Calculations on In2Ni8P (P4/mmm) with DFT-r2SCAN yield an electrons per atom (filled shells, P 3p) of 3.8 and a band centre from the Fermi level (filled shells, P 3p) of -5.57 eV.

With DFT-r2SCAN, we obtain for LaNi2Ga5 (Immm) an electrons per atom (filled shells, La 5d) of 2.1, a band centre from the Fermi level (filled shells, La 5d) of -2.71 eV, an electrons per atom (filled shells, La 4f) of 0.2, a band centre from the Fermi level (filled shells, La 4f) of -1.59 eV, an electrons per atom (filled shells, Ni 3d) of 8.9 and a band centre from the Fermi level (filled shells, Ni 3d) of -2.35 eV.

With DFT-r2SCAN, we obtain for Au5Ba12O2 (C2/m) an electrons per atom (filled shells, Ba 5p) of 5.9, a band centre from the Fermi level (filled shells, Ba 5p) of -14.43 eV, an electrons per atom (filled shells, Au 5d) of 9.9, a band centre from the Fermi level (filled shells, Au 5d) of -4.63 eV, an electrons per atom (filled shells, O 2p) of 5.3 and a band centre from the Fermi level (filled shells, O 2p) of -3.79 eV.

With r2SCAN+U, we obtain for NiRb3Cs3F8 (R-3m) an electrons per atom (filled shells, F 2p) of 5.8 and a band centre from the valence band top (filled shells, F 2p) of -1.83 eV.

Calculations on C20H42S2 (P-1) with r2SCAN+rVV10 yield an electrons per atom (filled shells, C 2p) of 3.2, an electrons per atom (filled shells, H 1s) of 0.7, a band centre from the valence band top (filled shells, H 1s) of -4.96 eV, an electrons per atom (filled shells, S 3p) of 4.4 and a band centre from the valence band top (filled shells, S 3p) of -2.49 eV.

With r2SCAN+rVV10, we obtain for Y2Rb2Te3Se (P3m1) an electrons per atom (filled shells, Rb 4p) of 6.0, a band centre from the valence band top (filled shells, Rb 4p) of -11.32 eV, an electrons per atom (filled shells, Y 4d) of 1.8, an electrons per atom (filled shells, Te 5s) of 1.7, a band centre from the valence band top (filled shells, Te 5s) of -10.11 eV and an electrons per atom (filled shells, Te 5p) of 4.8.

With DFT-r2SCAN, we obtain for PaCoAl (P-62m) an electrons per atom (filled shells, Pa 6d) of 3.4, a band centre from the Fermi level (filled shells, Pa 6d) of -2.77 eV, an electrons per atom (filled shells, Pa 5f) of 1.6, a band centre from the Fermi level (filled shells, Pa 5f) of -1.31 eV, an electrons per atom (filled shells, Co 3d) of 7.8 and a band centre from the Fermi level (filled shells, Co 3d) of -1.95 eV.

Calculations on YCs4I7 (C2/m) with r2SCAN+rVV10 yield an electrons per atom (filled shells, Cs 5p) of 6.0, a band centre from the valence band top (filled shells, Cs 5p) of -7.40 eV, an electrons per atom (filled shells, Y 4d) of 1.8, an electrons per atom (filled shells, I 5p) of 5.6 and a band centre from the valence band top (filled shells, I 5p) of -1.17 eV.

With DFT-r2SCAN, we obtain for Rh6LaSiAs3 (P-6m2) an electrons per atom (filled shells, Si 3p) of 2.6, a band centre from the Fermi level (filled shells, Si 3p) of -4.82 eV, an electrons per atom (filled shells, As 4s) of 1.5, a band centre from the Fermi level (filled shells, As 4s) of -12.21 eV, an electrons per atom (filled shells, As 4p) of 3.3 and a band centre from the Fermi level (filled shells, As 4p) of -4.83 eV.

With DFT-r2SCAN, we obtain for Y3Pt4Si6 (P21/m) an electrons per atom (filled shells, Y 4d) of 2.2, a band centre from the Fermi level (filled shells, Y 4d) of -3.03 eV, an electrons per atom (filled shells, Pt 5d) of 8.9, a band centre from the Fermi level (filled shells, Pt 5d) of -4.81 eV, an electrons per atom (filled shells, Si 3p) of 2.9 and a band centre from the Fermi level (filled shells, Si 3p) of -4.04 eV.

Calculations on Mg6Sn2Ge (P-3m1) with DFT-r2SCAN yield an electrons per atom (filled shells, Ge 4p) of 4.6 and a band centre from the valence band top (filled shells, Ge 4p) of -2.65 eV.

Calculations on Ag3K2RbP2 (R-3m) with r2SCAN+rVV10 yield an electrons per atom (filled shells, P 3p) of 4.4 and a band centre from the valence band top (filled shells, P 3p) of -1.56 eV.